Computed values

Compound & Space group & Case & Theory & Remark & Result & experimental value \\
\hline
Hf$_{3}$Se$_{5}$S & - & two-dimensional crystal & r2SCAN & - & EA 4.97 eV & - \\
PdHfSi & Pnma, No. 62 & neutral V$_{Pd}$, 24-atom cell, chemical potentials of the pure elements & PBE & - & defect formation enthalpy ΔH$_{f}$ 2.70 eV & - \\
SiGe & R-3m & (11-20) surface, 5.9 Å film, hydrogen-capped & PBE & - & EA 3.33 eV & - \\
PtHfSSe$_{3}$ & Pm, No. 6 & - & PBE+D3(BJ) & - & average interlayer spacing 5.755 Å & - \\
Cu$_{5}$Co$_{9}$ & P3m1, No. 156 & Fe$_{Co}$ (site 9 of 9), x_Fe = 11.1% & PBE & - & density of states within about 0.4 eV of the Fermi energy 0.843 states/eV per atom; spin polarization around the Fermi energy -51.51 %; cell spin magnetic moment 14.92 μB; largest on-site spin moment 2.291 μB & - \\
GaP (110) surface & - & 7.8-Å-thick slab & LDA & - & surface energy per unit area 1.00 J/m2 & surface energy 1.9 J/m² (zinc-blende, (110) face) \\
MgSe$_{2}$O$_{5}$ & Pbcn, No. 60 & In$_{Se}$, sublattice concentration 1/8 & MACE-MPA-0+D3(BJ) (machine-learned potential) & - & substitution energy 0.10 eV & - \\
alpha-V$_{2}$O$_{5}$ & - & two-dimensional crystal, 2-layer slab & LDA & - & EA 7.25 eV & V2O5 (Pmmn): electron affinity 6.46 eV \\
half-Heusler NiMnAs (110) surface & - & 4.0-Å-thick slab & PBE & - & WF 4.31 eV & - \\
BiSbSe2S & R3m & - & LDA & - & directional harmonic mean hole mass ⟨1/m$_{h}$*⟩⁻¹ 0.644 m_e & - \\
SnO2 & P3121 & - & MACE-MPA-0 (machine-learned potential) & - & elastic constant C$_{44}$ 5.05 GPa; ν$_{H}$ 0.176; polycrystalline longitudinal elastic wave velocity v$_{l}$ 1.619 km s⁻¹; transverse wave speed c$_{T}$ in a polycrystalline solid 1.016 km s⁻¹; Debye temperature from elastic wave velocities 124.0 K & SnO2 (P42/mnm): Poisson's ratio 0.29 (298 K); SnO2 (rutile, P42/mnm): longitudinal speed of sound 7.02 km/s, transverse speed of sound 3.818 km/s (298 K, Hill average from single-crystal constants, ultrasonic pulse), Debye temperature 554.8 K (298 K, from elastic constants, Hill average of measured single-crystal constants) \\
WTiSi$_{4}$ & F222, No. 22 & - & LDA & - & atomic volume 13.3 Å³/atom & - \\
ordered ZnS$_{0.6}$Se$_{0.2}$Te$_{0.2}$ (010) surface & Imm2, No. 44 & 3.9-Å-thick slab & HSEsol & - & calculated minimum direct band gap 2.777 eV & - \\
AlInCdO$_{4}$ & R3m, No. 160 & - & PBEsol & - & directional harmonic mean hole mass ⟨1/m$_{h}$*⟩⁻¹ 2.666 m_e & - \\
NbN & - & (10-10) film, about 10 Å thick, with In for the outermost Nb & PBEsol & - & WF 4.21 eV & - \\
SnMgAs$_{2}$ (11-20) surface & R3m, No. 160 & 8.6-Å-thick slab & PBE & - & mean NN distance 2.580 Å; distance between the top and bottom atomic planes of the slab 7.432 Å; shortest interatomic distance 2.514 Å & - \\
Al$_{3}$Cu$_{2}$Ir & Cmmm, No. 65 & - & PET-MAD-S 1.6 (machine-learned potential) & - & E$_{f}$ -0.51 eV atom⁻¹ & - \\
B$_{2}$PN & P-4m2, No. 115 & - & B3LYP & - & calculated widest DOS gap near the Fermi level E$_{F}$ 2.187 eV; calculated energy of the lowest unoccupied state relative to the highest occupied state 2.187 eV & - \\
ordered Mg$_{0.5}$Zn$_{0.5}$O & C2/m, No. 12 & Ga$_{Zn}$ (site 1 of 2), sublattice concentration 1/9 & PET-MAD-S 1.6 (machine-learned potential) & - & substitution energy 0.52 eV & - \\
Na$_{2}$SO$_{4}$ (V) & - & neutral V$_{S}$, cell size N$_{atoms}$ = 28 & HSE06@PBE & - & calculated energy of the lowest unoccupied state relative to the highest occupied state 3.112 eV; cell spin magnetic moment 6 μB; largest on-site spin moment 0.911 μB & - \\
In2AsSb & P3m1 & (11-20) surface, 6.8 Å film & SevenNet-l3i5 (machine-learned potential) & - & surface energy per unit area 0.32 J/m2 & - \\
KCsO (110) surface & F-43m, No. 216 & 11.7-Å-thick slab & PBE+D3(BJ) & doubtful: it includes the strain energy of another functional's geometry & surface energy per unit area 0.25 J/m2 & - \\
AlCuRhNi (110) surface & Pmm2, No. 25 & 8.6-Å-thick slab & r2SCAN & doubtful: it includes the strain energy of another functional's geometry & surface energy per unit area 1.48 J/m2 & - \\
tetragonal WSi$_{2}$ & I4/mmm, No. 139 & neutral V$_{Si}$, 27-atom supercell, W-rich conditions & PBEsol & - & defect formation enthalpy ΔH$_{f}$ 2.20 eV & - \\